{"formula": "PbMoF6", "sg": "R-3", "xc": "BEEF-vdW", "largest local spin magnetic moment μ_spin [μ_B]": 1.703}
{"formula": "CdIn2SiO6", "sg": "R-3", "xc": "r²SCAN", "formation enthalpy [eV atom⁻¹]": -1.93}
{"formula": "InAl2NP2", "sg": "I-4m2", "case": "-3% strain applied along the [001] axis", "xc": "TPSSh", "calculated Eg [eV]": 1.19}
{"formula": "TiSiC2", "sg": "P-4m2", "case": "under 6 GPa", "xc": "PBEsol+DMFT", "maximum dynamically screened moment of a d shell in the paramagnetic state [μ_B]": 0.000, "maximum equal-time d-shell moment [μ_B]": 1.444}
{"formula": "Sr2IrH5", "sg": "I4mm", "case": "uniaxially strained by +3.6% along [001], zero transverse strain", "xc": "evGW@r2SCAN", "calculated Eg [eV]": 1.97}
{"formula": "Co2Sn3Pb", "sg": "Fmm2", "case": "at 8 GPa", "xc": "GGA-PBEsol", "remark": "without LO-TO splitting", "highest-frequency Γ mode without LO–TO splitting [cm^-1]": 248}
{"formula": "ordered Ga0.5Al0.5As0.5Sb0.5", "sg": "Pmm2", "case": "-0.8% isotropic strain within the (001) plane", "xc": "rSCAN", "volume per atom [Å3/atom]": 25.7}
{"formula": "AgAlSe2", "sg": "P3m1", "xc": "MACE-MPA-0+D3(BJ) (machine-learned potential)", "remark": "without LO-TO splitting", "highest-frequency Γ mode without LO–TO splitting [cm^-1]": 329}